| Crystal | Symmetry | Functional | Volume per atom [Å3/atom] |
|---|---|---|---|
| DySCl | P21/c, monoclinic | r2SCAN+rVV10 | 24.1 |
| Co2AlO4 | Imma | r2SCAN | 9.4 |